HISS gives a Si vacancy with added 3 H near the interface of SiO2 on 4H-SiC(11-20) (2.3 Å into the 4H-SiC from interface 1) (remark: one site in one model; shallow levels aren't counted) an equilibrium charge state for EF = E_VBM of 4H-SiC of 0.00 e and a stable charge state for EF at the 4H-SiC conduction band minimum of -1 e.

HISS predicts that a regular Si-O bond in the near-interface region of SiO₂ on the (11̄00) surface of GaN (1.3 Å into the amorphous SiO2 from interface 1, total charge 0, reaction: Si-O + H2O → Si-OH + H-O) (remark: one path at one site in one model; the bonds that change differ from those named; may include a change elsewhere in the stack; not checked against measurements) has a relative energy of the initial state (zero: separated neutral site and H₂O gas molecule) of -0.01 eV, an ETS − E(site⁰) − E(H₂O, gas) of 2.25 eV and a formation energy of the final state from the neutral site and gas-phase H₂O of -0.61 eV.

HSE06 at r2SCAN's lattice gives a sodium-on-magnesium substitution next to hydrogen at an interstitial site (Na_Mg–Hᵢ) in B1 magnesia (charge 0, Cs symmetry, local vibrational mode: the 2nd highest of 3, a bend or wag of H across its bond to O) a harmonic frequency of 1173 cm^-1.

HISS predicts that a magnesium-on-silicon substitution next to lithium at an interstitial site (Mg_Si–Liᵢ) in alpha-quartz silicon dioxide in P3₂21 (total spin moment of 1 μB in the 0 charge state and 0 μB in the -1 charge state) (remark: the carrier changes its orbital on the way; from an extrapolated curve; such barriers missed their lab check, and real ones can be far lower) has a ΔEb for hole capture, q = -1 (classical, from potential energy curves along the configuration coordinate) of 0.28 eV.

PBEsol gives the band of the bend of OH bonded to Ga and Mo (mixed with the Mo-Cl stretch of Cl bonded to Mo; the lower in wavenumber of 2 such; one mode per cell) at the reacting site after the step O-H* + MoO2Cl2 → O-MoO2Cl* + HCl on amorphous InGaZnO₄ with 6.9 OH/nm² (A_cell = 1.2 nm²) (remark: not checked against measurements; one small patch, and a learned potential made the glass; the product may have lower forms; less sure, as it couples to atoms that were held; rough, from few k-points) an in-plane infrared intensity Ix + Iy per cell of 15 km/mol.

HSE06 ΔSCF on r2SCAN+rVV10 geometries gives a surface O atom (bonded to H and Zr, and to In of the adsorbate; accepting an H bond from O; 0.3 Å below the adsorbate-free surface's top heavy atom) beside the adsorbed product of the step O-H* + InMe3 → O-InMe2* + CH4 on hydroxylated m-ZrO₂(1̄11) with 2.3 terminal OH, 2.3 bridging OH and 2.3 H₂O per nm² (adsorbate coverage of 0.75 per nm²) (remark: its lab check passed, but had no case like this; the product may have lower forms) an O 1s binding energy (referenced to the vacuum level of the adsorbate-free surface, calibrated to one measured line) of 536.29 eV and a binding energy offset of the oxygen 1s photoemission peak from the substrate's own peak of 1.79 eV.

rev-vdW-DF2 predicts that a 2-atom Sn cluster on β-Si3N4(10-10) with 4.5 NH2 and 4.5 NH per nm² (lowest form found, unreacted with the surface) (remark: the same calculation in r2SCAN+rVV10 missed its lab check; may include a change of the surface itself; the program warned about an electronic state) has an E_bind per atom, free-atom reference (positive = stable) of 2.10 eV.

PBEsol on HSE06 geometries gives an iron-on-gallium substitution next to a native nitrogen interstitial (Fe_Ga–Nᵢ) in wurtzite gallium(III) nitride in P6₃mc (net charge 0, S = 2 spin state, roughly Cs-symmetric) a total net spin on iron atoms of 3.00 electrons, a total net spin on gallium atoms of 0.14 electrons and a total net spin on nitrogen atoms of 0.86 electrons.